Relaxed structures from a DFT study of these cases:
- an O vacancy with added H near the interface of amorphous Al2O3 on bixbyite In2O3(001)
- an O vacancy near the interface of amorphous Al2O3 on bixbyite In2O3(001)

They can include metastable forms and reference structures, such as a clean host or a free molecule. Learned potentials proposed many of the starting structures, and made any amorphous part.

A periodic cell (Al44HIn48O137, charge +3), relaxed in r2SCAN:
230
Lattice="10.1571 0 0 0 10.1571 0 0 0 26.5713" pbc="T T T"
O 4.344 2.075 -0.001
O 9.522 3.142 0.001
O 6.679 4.094 0.043
O 8.802 6.259 0.048
O 4.165 9.008 0.144
O 1.951 4.664 0.217
H 9.978 2.436 0.5
In 2.599 7.701 1.025
In 0.069 9.622 1.136
In 5.131 0.494 1.179
In 2.845 2.95 1.156
In 0.113 4.989 1.175
In 7.551 7.717 1.16
In 7.728 2.648 1.264
In 5.331 5.422 1.266
O 9.399 1.253 1.91
O 6.258 9.086 2.118
O 1.17 6.459 2.226
O 4.261 4.037 2.289
O 3.973 6.751 2.338
O 1.717 9.184 2.36
O 3.584 1.308 2.478
O 8.744 4.082 2.477
O 6.777 6.303 2.525
O 8.998 8.62 2.541
O 6.436 1.662 2.628
O 1.376 3.634 2.578
In 7.744 0.082 3.368
In 2.66 5.237 3.402
In 10.015 2.663 3.695
In 5.495 7.735 3.705
In 4.894 2.631 3.803
In 0.453 7.748 3.759
In 2.647 0.152 3.999
In 7.781 5.203 4.094
O 3.966 8.704 4.744
O 8.753 1.258 4.785
O 1.355 1.71 4.832
O 6.442 3.649 4.812
O 9.079 6.78 4.828
O 3.646 4.104 4.921
O 1.715 6.343 4.925
O 6.752 9.154 4.87
O 9.224 4.011 5.244
O 6.306 6.412 5.235
O 1.244 9.116 5.199
O 4.078 1.304 5.263
In 0.151 0.494 6.241
In 7.777 2.687 6.236
In 5.212 9.954 6.241
In 2.686 2.688 6.276
In 5.222 4.884 6.274
In 0.144 5.56 6.282
In 2.672 7.772 6.26
In 7.736 7.756 6.254
O 6.338 1.358 7.162
O 1.274 4.037 7.232
O 4.104 6.435 7.209
O 9.18 9.111 7.162
O 3.639 9.207 7.549
O 1.716 1.264 7.586
O 9.124 1.729 7.614
O 6.816 4.124 7.557
O 8.732 6.354 7.568
O 6.406 8.748 7.633
O 4.035 3.655 7.681
O 1.338 6.811 7.667
In 7.758 0.165 8.41
In 2.695 5.243 8.47
In 0.504 2.699 8.791
In 5.59 2.709 8.797
In 4.872 7.792 8.78
In 9.962 7.794 8.785
In 2.692 0.177 9.131
In 7.78 5.251 9.119
O 6.438 6.836 9.841
O 6.817 1.299 9.931
O 4.029 1.753 9.946
O 9.136 3.679 9.874
O 1.347 8.772 9.893
O 8.742 9.227 9.933
O 1.731 4.131 10.012
O 3.655 6.385 9.985
O 6.378 4.074 10.32
O 9.217 6.445 10.34
O 4.106 9.164 10.319
O 1.272 1.382 10.367
In 5.219 0.545 11.322
In 7.823 2.733 11.285
In 0.176 4.907 11.326
In 5.283 5.631 11.305
In 2.697 7.837 11.311
In 7.749 7.806 11.287
In 0.137 10.014 11.31
In 2.697 2.701 11.375
O 4.159 4.068 12.226
O 6.307 9.154 12.226
O 9.219 1.401 12.382
O 1.272 6.453 12.354
O 6.454 1.829 12.609
O 6.839 6.381 12.613
O 9.112 8.79 12.648
O 8.809 4.141 12.661
O 4.055 6.914 12.699
O 1.701 9.22 12.666
O 1.429 3.688 12.822
O 3.652 1.346 12.865
In 7.706 0.172 13.416
In 2.788 5.316 13.427
In 4.982 2.789 13.815
In 0.42 7.769 13.793
In 10.026 2.759 13.937
In 5.537 7.807 13.917
In 7.936 5.35 14.169
In 2.573 0.105 14.274
O 4.119 4.494 14.912
O 8.972 7.013 14.913
O 6.984 9.039 14.871
O 6.76 3.636 15.022
O 4.178 9.118 15.024
O 1.098 1.447 15.118
O 8.713 1.169 15.204
O 5.84 1.347 15.184
O 2.111 6.286 15.251
O 6.231 6.283 15.275
O 9.393 4.176 15.399
O 1.138 8.93 15.449
Al 7.307 2.087 15.773
Al 7.964 8.091 15.907
Al 4.799 0.264 16.047
Al 10.142 0.207 16.096
Al 5.866 4.775 16.077
O 3.38 1.263 16.32
Al 3.12 5.024 16.325
O 1.698 3.932 16.479
Al 1.739 7.411 16.62
Al 0.129 4.825 16.75
Al 1.927 2.13 16.759
O 9.118 9.072 16.899
O 4.646 4.147 17.23
O 7.398 4.916 17.316
O 0.233 6.545 17.267
O 6.983 7.713 17.341
O 5.662 10.109 17.526
O 0.617 1.122 17.554
O 7.389 2.142 17.557
O 3.118 6.338 17.558
O 1.437 8.605 17.986
Al 7.354 6.337 18.302
Al 9.838 8.107 18.28
Al 7.997 3.61 18.367
O 9.792 4.01 18.385
Al 5.876 8.572 18.421
O 2.439 2.806 18.573
Al 4.148 3.269 18.635
Al 6.613 0.934 18.687
O 4.24 8.293 18.954
O 5.888 6.449 19.234
Al 3.921 6.46 19.229
Al 0.743 0.668 19.265
Al 2.603 8.746 19.255
Al 1.068 3.546 19.449
O 8.69 6.946 19.353
O 5.057 1.891 19.454
O 6.859 9.486 19.557
O 9.742 9.466 19.628
O 6.908 3.93 19.727
O 2.444 0.263 19.779
O 4.144 4.617 19.805
O 2.29 7.175 20.016
O 7.791 1.479 20.089
O 0.295 2.139 20.226
Al 5.869 5.285 20.646
O 1.76 4.596 20.724
Al 8.245 9.807 20.653
Al 3.934 0.955 20.768
Al 6.433 2.543 20.861
Al 8.422 6.784 21.12
Al 1.501 6.272 21.264
O 4.537 6.439 21.327
Al 9.16 2.201 21.476
Al 3.555 4.126 21.541
O 5.581 1.151 21.723
O 3.084 2.312 21.687
O 5.381 3.89 21.805
O 7.283 5.633 21.756
O 9.947 6.165 21.809
O 7.814 8.333 21.784
O 3.679 9.505 21.8
O 9.165 0.497 22.029
O 7.702 2.915 22.12
Al 3.901 7.755 22.241
O 2.261 7.153 22.598
O 0.03 3.332 22.7
Al 1.786 2.82 23.01
Al 6.77 4.109 23.042
Al 2.966 0.152 23.223
O 1.462 1 23.184
O 2.768 4.378 23.163
Al 9.807 5.136 23.262
Al 5.896 1.09 23.43
Al 7.032 8.168 23.396
Al 10.103 0.11 23.459
O 5.147 7.865 23.779
O 0.101 8.616 23.985
O 6.991 9.886 24.023
O 4.426 0.505 24.185
O 6.157 2.663 24.159
O 6.189 5.318 24.159
Al 1.687 7.537 24.271
O 2.685 8.995 24.316
O 8.587 4.378 24.366
O 8.028 7.123 24.399
O 0.575 6.064 24.487
O 9.3 1.178 24.715
Al 9.751 2.939 24.775
O 1.372 3.166 24.773
Al 4.835 6.128 24.931
Al 2.425 4.743 25.049
Al 4.282 9.064 25.002
O 3.091 6.588 25.111
Al 7.923 0.284 25.447
Al 7.482 5.596 25.424
Al 9.527 7.577 25.365
O 4.23 4.497 25.561
Al 5.401 3.158 25.67
O 6.02 6.668 26.269
O 8.599 9.021 26.276
O 0.915 8.076 26.351
O 6.91 1.166 26.514

A periodic cell (Al44HIn48O137, charge +1), relaxed in r2SCAN:
230
Lattice="10.1571 0 0 0 10.1571 0 0 0 26.5713" pbc="T T T"
O 6.684 4.142 0.055
O 3.871 9.565 0.128
In 0.087 4.913 0.986
In 2.403 7.716 1.038
In 2.797 2.925 1.146
In 5.29 5.49 1.143
In 0.227 0.003 1.156
In 5.303 0.669 1.229
In 7.869 2.742 1.171
In 7.627 7.798 1.161
O 1.093 6.405 2.144
O 6.242 9.151 2.095
O 4.212 4.093 2.22
O 3.915 6.839 2.225
O 9.181 1.392 2.278
O 3.609 1.357 2.429
O 1.7 9.173 2.432
O 8.749 4.228 2.466
O 6.72 6.389 2.484
O 9.069 8.794 2.456
O 6.439 1.819 2.63
O 1.373 3.679 2.566
In 2.612 5.277 3.34
In 7.769 0.197 3.388
In 5.468 7.807 3.636
In 9.967 2.782 3.722
In 0.406 7.819 3.67
In 4.879 2.736 3.771
In 2.636 0.206 3.984
In 7.742 5.28 4.037
O 3.96 8.759 4.734
O 1.33 1.771 4.813
O 6.412 3.732 4.831
O 9.046 6.865 4.796
O 6.733 9.226 4.843
O 8.703 1.326 4.943
O 3.616 4.181 4.897
O 1.679 6.415 4.865
O 4.062 1.372 5.23
O 6.269 6.489 5.209
O 1.214 9.175 5.204
O 9.169 4.101 5.259
In 0.116 0.548 6.242
In 2.655 2.746 6.242
In 0.115 5.64 6.24
In 2.633 7.829 6.219
In 7.707 7.82 6.22
In 5.19 10.009 6.213
In 7.745 2.749 6.259
In 5.196 4.951 6.25
O 6.29 1.406 7.184
O 1.235 4.094 7.207
O 4.061 6.486 7.192
O 9.145 9.158 7.179
O 3.609 9.254 7.535
O 1.692 1.323 7.578
O 6.768 4.176 7.569
O 8.692 6.403 7.556
O 1.303 6.865 7.643
O 6.372 8.791 7.621
O 9.085 1.776 7.676
O 3.999 3.705 7.664
In 7.722 0.206 8.414
In 2.651 5.287 8.443
In 0.475 2.745 8.783
In 5.542 2.747 8.793
In 4.835 7.831 8.761
In 9.916 7.83 8.773
In 2.65 0.204 9.114
In 7.747 5.287 9.112
O 6.392 6.867 9.845
O 6.767 1.323 9.945
O 3.989 1.771 9.934
O 9.096 3.71 9.889
O 1.306 8.794 9.892
O 8.693 9.251 9.946
O 1.693 4.165 9.993
O 3.612 6.42 9.967
O 6.349 4.102 10.318
O 9.176 6.473 10.34
O 4.064 9.188 10.316
O 1.228 1.399 10.361
In 5.175 0.563 11.331
In 7.776 2.747 11.293
In 0.123 4.918 11.324
In 5.233 5.647 11.295
In 7.704 7.825 11.296
In 2.661 7.855 11.31
In 0.095 10.03 11.315
In 2.657 2.715 11.358
O 4.118 4.072 12.174
O 6.259 9.165 12.243
O 9.168 1.404 12.393
O 1.224 6.462 12.353
O 6.409 1.845 12.626
O 6.792 6.392 12.629
O 8.755 4.147 12.673
O 4.012 6.912 12.695
O 9.075 8.793 12.656
O 1.66 9.227 12.666
O 1.351 3.68 12.778
O 3.603 1.341 12.855
In 7.654 0.158 13.439
In 2.725 5.301 13.402
In 4.922 2.784 13.839
In 0.385 7.771 13.81
In 5.498 7.768 13.949
In 9.99 2.755 13.952
In 7.88 5.336 14.182
In 2.535 0.102 14.285
O 3.875 4.315 14.831
O 8.933 6.994 14.915
O 6.968 8.974 14.89
O 4.137 9.094 15.009
O 1.067 1.447 15.137
O 6.73 3.602 15.066
O 8.682 1.133 15.206
O 5.802 1.286 15.171
O 6.118 6.175 15.293
O 2.124 6.3 15.257
O 9.364 4.168 15.411
O 1.097 8.935 15.449
Al 7.261 2.034 15.769
Al 7.983 8.084 15.953
Al 4.763 0.211 16.064
Al 10.13 0.194 16.127
O 3.351 1.228 16.349
Al 6.022 4.733 16.258
Al 3.099 4.964 16.299
O 1.649 3.908 16.482
Al 1.718 7.341 16.664
Al 1.899 2.122 16.792
Al 0.09 4.78 16.799
O 9.116 9.066 16.94
O 4.646 4.087 17.169
O 0.186 6.514 17.271
O 7.485 4.858 17.392
O 7.04 7.605 17.367
O 7.327 2.101 17.526
O 5.652 9.965 17.499
O 0.603 1.104 17.586
O 3.048 6.222 17.599
O 1.449 8.554 17.993
Al 9.849 8.106 18.339
Al 8.047 3.467 18.439
O 9.822 3.966 18.445
Al 7.449 6.282 18.406
Al 5.87 8.431 18.454
O 2.413 2.806 18.574
Al 4.147 3.189 18.594
Al 6.543 0.857 18.669
O 4.207 8.173 18.95
Al 0.757 0.695 19.322
O 5.005 1.778 19.337
Al 3.837 6.353 19.276
O 5.92 6.435 19.252
Al 2.598 8.713 19.292
O 8.763 6.933 19.435
Al 1.127 3.572 19.559
O 6.828 9.411 19.558
O 9.757 9.487 19.642
O 6.923 3.91 19.711
O 4.194 4.511 19.748
O 2.456 0.236 19.785
O 7.742 1.449 19.946
O 2.21 7.172 20.072
O 0.323 2.161 20.3
Al 5.884 5.211 20.611
Al 8.221 9.853 20.626
Al 4.014 0.958 20.729
O 1.86 4.636 20.84
Al 6.606 2.542 20.897
Al 8.498 6.774 21.234
O 4.377 6.222 21.263
Al 1.545 6.318 21.431
O 3.154 2.32 21.576
Al 3.635 4.103 21.596
O 5.677 1.161 21.66
O 7.231 5.694 21.72
O 3.86 9.378 21.671
Al 9.441 2.238 21.769
O 5.486 3.854 21.808
O 7.883 8.368 21.78
O 9.995 6.07 21.92
O 9.096 0.512 22.034
O 7.913 3.013 22.046
Al 4.072 7.651 22.184
O 1.469 0.71 22.728
O 2.379 7.338 22.696
O 0.363 3.202 22.881
Al 6.98 4.227 23.042
Al 2.934 9.963 23.038
Al 2.044 2.497 23.095
Al 6.991 8.259 23.34
Al 10.132 10.104 23.342
Al 5.79 1.151 23.398
O 2.949 4.096 23.387
Al 10.011 4.896 23.372
O 5.274 7.701 23.502
O 4.12 0.875 23.866
O 0.109 8.464 23.902
O 6.864 9.961 24.005
O 6.232 2.673 24.132
O 8.464 4.66 24.114
O 6.105 5.254 24.228
O 1.013 5.764 24.362
O 7.964 7.275 24.4
Al 1.754 7.641 24.45
O 2.554 9.304 24.583
O 9.417 0.93 24.693
Al 4.967 6.428 24.878
O 1.924 1.937 24.956
Al 2.586 4.991 25.016
O 3.232 6.763 25.176
Al 7.538 5.688 25.31
Al 7.892 0.279 25.393
Al 3.243 0.71 25.419
Al 9.442 7.729 25.39
Al 5.44 3.372 25.533
Al 0.325 1.935 25.711
O 4.277 4.692 25.777
O 0.956 7.803 26.147
H 4.302 8.913 26.124
O 4.292 2.021 26.32
O 6.059 6.862 26.266
O 8.577 9.064 26.276
O 6.983 1.182 26.544
O 9.561 3.145 26.51
O 1.845 4.348 26.509
O 8.818 6.298 26.536

A periodic cell (Al44HIn48O137, charge +1), relaxed in r2SCAN:
230
Lattice="10.1571 0 0 0 10.1571 0 0 0 26.5713" pbc="T T T"
O 7.014 1.146 0.013
O 6.688 4.162 0.036
O 3.689 9.61 0.279
In 0.144 5.032 1.028
In 2.521 7.965 1.001
In 2.9 3.013 1.061
In 5.255 5.542 1.122
In 0.187 0.05 1.191
In 5.214 0.587 1.226
In 7.768 2.749 1.223
In 7.639 7.827 1.176
O 1.183 6.521 2.114
O 6.261 9.155 2.12
O 3.941 6.908 2.238
O 9.159 1.481 2.264
O 4.23 4.162 2.259
O 8.773 4.263 2.394
O 3.583 1.467 2.465
O 1.389 3.764 2.505
O 6.732 6.397 2.459
O 9.064 8.852 2.465
O 1.649 9.273 2.472
O 6.386 1.801 2.625
In 2.643 5.352 3.328
In 7.748 0.236 3.392
In 5.464 7.825 3.64
In 10.002 2.838 3.696
In 0.429 7.869 3.665
In 4.856 2.765 3.775
In 2.636 0.271 3.994
In 7.747 5.31 4.012
O 3.959 8.802 4.732
O 1.327 1.831 4.816
O 6.42 3.758 4.806
O 9.054 6.901 4.77
O 8.713 1.361 4.925
O 3.61 4.227 4.909
O 1.682 6.457 4.861
O 6.733 9.256 4.854
O 9.175 4.14 5.219
O 6.278 6.512 5.198
O 1.222 9.219 5.222
O 4.059 1.409 5.259
In 0.114 0.585 6.238
In 7.747 2.777 6.239
In 5.198 4.98 6.243
In 0.12 5.674 6.224
In 7.713 7.848 6.212
In 2.637 7.868 6.22
In 5.189 10.036 6.217
In 2.655 2.788 6.251
O 6.298 1.433 7.178
O 1.225 4.128 7.207
O 4.065 6.516 7.189
O 9.147 9.187 7.176
O 8.695 6.426 7.543
O 3.614 9.281 7.542
O 1.692 1.354 7.58
O 6.772 4.2 7.554
O 1.305 6.894 7.638
O 6.376 8.813 7.623
O 9.084 1.81 7.665
O 4.002 3.739 7.672
In 7.725 0.23 8.408
In 2.649 5.316 8.441
In 0.475 2.769 8.782
In 5.545 2.766 8.787
In 4.839 7.853 8.76
In 9.917 7.853 8.767
In 2.648 0.225 9.114
In 7.752 5.305 9.103
O 6.394 6.88 9.842
O 6.768 1.34 9.942
O 3.992 1.787 9.931
O 9.095 3.727 9.889
O 1.306 8.811 9.892
O 8.693 9.27 9.944
O 1.695 4.185 9.992
O 3.615 6.438 9.967
O 6.354 4.117 10.31
O 9.178 6.489 10.333
O 4.062 9.204 10.318
O 1.226 1.417 10.361
In 5.178 0.575 11.326
In 7.776 2.76 11.292
In 0.124 4.932 11.323
In 5.234 5.657 11.29
In 7.704 7.836 11.292
In 2.661 7.868 11.309
In 0.095 10.044 11.314
In 2.659 2.728 11.356
O 4.123 4.08 12.175
O 6.259 9.174 12.242
O 9.166 1.413 12.397
O 1.226 6.471 12.354
O 6.411 1.853 12.625
O 6.793 6.399 12.628
O 8.758 4.155 12.673
O 4.012 6.918 12.695
O 9.073 8.802 12.654
O 1.657 9.235 12.664
O 1.354 3.689 12.78
O 3.603 1.348 12.855
In 7.652 0.163 13.441
In 2.73 5.306 13.404
In 4.924 2.783 13.839
In 0.379 7.777 13.804
In 5.5 7.767 13.948
In 9.995 2.757 13.951
In 7.878 5.334 14.183
In 2.537 0.102 14.283
O 3.884 4.315 14.834
O 8.933 6.991 14.914
O 6.968 8.971 14.891
O 4.136 9.092 15.008
O 1.067 1.443 15.138
O 6.732 3.595 15.068
O 8.682 1.126 15.211
O 5.804 1.281 15.173
O 6.122 6.169 15.297
O 2.128 6.288 15.26
O 9.363 4.161 15.414
O 1.096 8.93 15.446
Al 7.263 2.028 15.775
Al 7.98 8.077 15.953
Al 4.764 0.206 16.065
Al 10.128 0.185 16.126
Al 6.016 4.722 16.257
Al 3.099 4.951 16.302
O 3.352 1.223 16.353
O 1.65 3.897 16.486
Al 1.719 7.327 16.662
Al 1.897 2.11 16.793
Al 0.091 4.766 16.804
O 9.116 9.054 16.94
O 4.646 4.07 17.176
O 0.186 6.5 17.271
O 7.479 4.839 17.398
O 7.038 7.596 17.369
O 7.324 2.09 17.535
O 5.648 9.955 17.503
O 0.599 1.094 17.587
O 3.054 6.207 17.601
O 1.451 8.538 17.986
Al 9.851 8.089 18.334
Al 7.447 6.269 18.402
Al 8.044 3.454 18.451
O 9.821 3.952 18.452
Al 5.869 8.422 18.456
O 2.408 2.789 18.58
Al 4.144 3.167 18.598
Al 6.54 0.847 18.676
O 4.209 8.152 18.961
Al 0.759 0.682 19.322
O 5.004 1.758 19.346
Al 3.84 6.329 19.28
O 5.927 6.412 19.258
Al 2.595 8.691 19.291
O 8.762 6.907 19.436
Al 1.122 3.55 19.567
O 6.829 9.4 19.561
O 9.761 9.471 19.634
O 6.933 3.897 19.737
O 2.454 0.218 19.771
O 4.192 4.482 19.761
O 7.746 1.438 19.956
O 2.199 7.14 20.059
O 0.319 2.144 20.313
Al 5.88 5.194 20.625
Al 8.233 9.838 20.617
Al 4.015 0.93 20.733
Al 6.615 2.524 20.916
O 1.86 4.601 20.86
O 4.388 6.214 21.247
Al 8.487 6.739 21.23
Al 1.534 6.286 21.423
O 3.151 2.276 21.59
Al 3.622 4.051 21.609
O 3.847 9.37 21.646
O 5.684 1.148 21.677
Al 9.439 2.215 21.789
O 5.476 3.836 21.825
O 7.217 5.675 21.767
O 7.915 8.349 21.761
O 9.976 6.018 21.912
O 9.101 0.487 22.033
O 7.912 3.004 22.083
Al 4.064 7.649 22.14
O 1.476 0.666 22.728
O 2.38 7.3 22.661
O 0.359 3.162 22.925
Al 2.948 9.934 23.046
Al 2.055 2.43 23.136
Al 6.915 4.196 23.08
Al 7.046 8.279 23.319
Al 10.141 10.057 23.333
Al 5.796 1.13 23.42
O 2.966 4.017 23.416
Al 9.989 4.867 23.367
O 5.317 7.753 23.422
O 4.144 0.805 23.89
O 0.114 8.417 23.888
O 6.908 9.961 24.005
O 6.22 2.671 24.149
O 8.442 4.603 24.203
O 6.005 5.233 24.285
O 1.016 5.724 24.326
O 7.962 7.236 24.387
Al 1.778 7.563 24.429
O 2.593 9.194 24.55
O 9.443 0.883 24.685
Al 5.017 6.614 24.8
O 1.971 1.808 24.977
Al 2.589 4.916 25.013
O 3.285 6.629 25.071
Al 7.915 0.261 25.415
Al 7.471 5.705 25.363
Al 9.473 7.694 25.387
Al 3.302 0.538 25.476
H 8.947 3.549 25.454
Al 5.403 3.345 25.563
Al 0.387 1.832 25.727
O 4.135 4.499 26.005
O 1 7.709 26.129
O 9.377 3.111 26.242
O 6.081 6.867 26.238
O 4.351 1.95 26.315
O 8.6 9.025 26.267
O 1.644 4.171 26.384
O 8.818 6.283 26.543

A periodic cell (Al44HIn48O137, charge +1), relaxed in r2SCAN:
230
Lattice="10.1571 0 0 0 10.1571 0 0 0 26.5713" pbc="T T T"
O 6.961 1.142 0.026
O 6.663 4.178 0.044
O 3.673 9.598 0.271
In 0.066 4.949 1.017
In 2.499 7.953 1.003
In 2.98 2.989 1.113
In 5.268 5.551 1.137
In 0.249 0.146 1.173
In 5.205 0.57 1.231
In 7.793 2.749 1.207
In 7.66 7.825 1.185
O 1.157 6.465 2.066
O 6.263 9.143 2.113
O 3.924 6.898 2.239
O 9.165 1.448 2.297
O 4.265 4.16 2.292
O 3.614 1.439 2.496
O 1.405 3.743 2.457
O 8.743 4.25 2.484
O 6.733 6.403 2.474
O 9.072 8.847 2.45
O 1.65 9.257 2.473
O 6.398 1.795 2.625
In 2.633 5.34 3.319
In 7.756 0.227 3.392
In 5.465 7.821 3.64
In 0.417 7.853 3.637
In 9.99 2.836 3.705
In 4.883 2.746 3.8
In 2.632 0.256 4.005
In 7.738 5.308 4.044
O 3.96 8.794 4.736
O 1.326 1.831 4.81
O 6.416 3.752 4.84
O 1.673 6.454 4.841
O 9.054 6.9 4.779
O 8.706 1.356 4.944
O 3.602 4.218 4.911
O 6.731 9.251 4.853
O 6.272 6.511 5.212
O 1.214 9.211 5.218
O 4.054 1.4 5.275
O 9.179 4.131 5.257
In 0.111 0.579 6.236
In 0.12 5.674 6.227
In 7.713 7.849 6.214
In 2.631 7.862 6.211
In 5.191 10.03 6.22
In 2.652 2.786 6.25
In 7.753 2.773 6.258
In 5.191 4.975 6.25
O 6.296 1.428 7.188
O 1.228 4.127 7.214
O 4.057 6.513 7.189
O 9.146 9.184 7.181
O 8.694 6.427 7.549
O 3.611 9.273 7.541
O 1.69 1.349 7.578
O 6.769 4.198 7.567
O 1.305 6.892 7.634
O 6.375 8.81 7.627
O 9.085 1.801 7.68
O 3.999 3.735 7.678
In 7.724 0.226 8.411
In 2.648 5.313 8.441
In 0.477 2.766 8.781
In 5.545 2.764 8.789
In 4.837 7.849 8.756
In 9.916 7.85 8.765
In 2.648 0.222 9.109
In 7.752 5.304 9.104
O 6.392 6.878 9.842
O 6.769 1.336 9.946
O 3.992 1.783 9.931
O 9.098 3.727 9.889
O 1.306 8.808 9.89
O 8.693 9.267 9.947
O 1.697 4.182 9.996
O 3.615 6.434 9.967
O 6.355 4.114 10.317
O 9.179 6.488 10.336
O 4.063 9.202 10.317
O 1.229 1.414 10.362
In 5.18 0.572 11.322
In 7.779 2.757 11.288
In 0.126 4.931 11.319
In 5.235 5.656 11.287
In 7.705 7.835 11.289
In 2.663 7.866 11.304
In 0.096 10.042 11.309
In 2.661 2.726 11.353
O 4.124 4.078 12.174
O 6.259 9.171 12.241
O 9.169 1.412 12.393
O 1.228 6.469 12.35
O 6.415 1.851 12.624
O 6.795 6.398 12.625
O 8.762 4.153 12.67
O 4.013 6.918 12.693
O 9.074 8.802 12.655
O 1.659 9.232 12.662
O 1.36 3.688 12.781
O 3.608 1.347 12.853
In 7.654 0.163 13.436
In 2.733 5.306 13.397
In 4.929 2.784 13.833
In 0.381 7.775 13.797
In 9.997 2.756 13.942
In 5.504 7.769 13.939
In 7.882 5.335 14.175
In 2.544 0.099 14.274
O 3.902 4.328 14.831
O 8.937 6.99 14.912
O 6.968 8.976 14.889
O 4.141 9.09 15.007
O 1.072 1.438 15.124
O 6.737 3.598 15.062
O 8.687 1.125 15.207
O 5.812 1.286 15.171
O 6.131 6.178 15.293
O 2.122 6.285 15.253
O 9.363 4.158 15.409
O 1.101 8.923 15.444
Al 7.271 2.032 15.77
Al 7.979 8.076 15.946
Al 4.772 0.208 16.056
Al 10.13 0.182 16.113
Al 6.011 4.727 16.241
O 3.36 1.225 16.339
Al 3.101 4.954 16.293
O 1.654 3.897 16.474
Al 1.718 7.336 16.649
Al 1.902 2.108 16.772
Al 0.097 4.773 16.788
O 9.117 9.053 16.934
O 4.651 4.07 17.169
O 0.19 6.504 17.266
O 7.475 4.849 17.387
O 7.035 7.604 17.366
O 7.342 2.091 17.534
O 5.653 9.967 17.5
O 0.606 1.09 17.568
O 3.057 6.209 17.59
O 1.45 8.541 17.984
Al 9.851 8.085 18.326
Al 8.047 3.473 18.431
O 9.826 3.96 18.436
Al 7.437 6.274 18.394
Al 5.867 8.434 18.445
O 2.419 2.781 18.557
Al 4.153 3.16 18.584
Al 6.558 0.851 18.671
O 4.212 8.152 18.948
O 5.914 6.402 19.244
Al 0.774 0.666 19.293
O 5.025 1.763 19.348
Al 3.846 6.326 19.264
Al 2.599 8.681 19.285
O 8.754 6.907 19.43
Al 1.133 3.548 19.532
O 6.835 9.402 19.554
O 9.765 9.469 19.633
O 6.939 3.891 19.729
O 4.191 4.473 19.748
O 2.467 0.212 19.752
O 7.76 1.434 19.971
O 2.201 7.129 20.045
O 0.329 2.136 20.265
Al 5.871 5.186 20.61
Al 8.236 9.829 20.616
Al 4.017 0.914 20.72
O 1.853 4.588 20.84
Al 6.593 2.518 20.909
O 4.377 6.2 21.239
Al 8.483 6.734 21.225
Al 1.526 6.272 21.404
O 3.147 2.264 21.56
Al 3.616 4.038 21.589
O 3.847 9.347 21.63
O 5.677 1.134 21.675
Al 9.408 2.225 21.684
O 7.194 5.686 21.748
O 5.47 3.829 21.814
O 7.926 8.351 21.762
O 9.973 6.013 21.904
O 9.095 0.508 22.035
O 7.894 2.993 22.078
Al 4.056 7.629 22.139
O 2.36 7.285 22.648
O 1.484 0.633 22.667
O 0.324 3.128 22.889
Al 2.952 9.911 23.032
Al 2.038 2.397 23.097
Al 6.909 4.214 23.07
Al 7.051 8.275 23.32
Al 0.001 10.09 23.311
Al 5.778 1.127 23.419
O 2.96 3.984 23.388
Al 9.966 4.848 23.364
O 5.322 7.746 23.41
O 4.133 0.789 23.878
O 0.09 8.48 23.917
O 6.901 9.96 24.01
O 8.4 4.651 24.116
H 8.985 1.876 24.233
O 6.219 2.66 24.152
O 5.961 5.201 24.308
O 1.017 5.68 24.326
O 7.95 7.248 24.408
Al 1.785 7.539 24.424
O 2.606 9.159 24.529
O 9.324 1.061 24.652
Al 5.029 6.629 24.803
O 1.93 1.743 24.892
Al 2.605 4.872 24.972
O 3.292 6.585 25.032
Al 7.488 5.652 25.371
Al 9.468 7.703 25.399
Al 7.845 0.244 25.459
Al 3.273 0.525 25.465
Al 5.395 3.371 25.554
Al 0.656 2.359 25.954
O 4.084 4.474 26.06
O 1.008 7.675 26.102
O 6.073 6.877 26.245
O 4.332 1.936 26.299
O 1.623 3.927 26.255
O 8.655 9.079 26.263
O 9.404 3.2 26.504
O 8.805 6.305 26.551
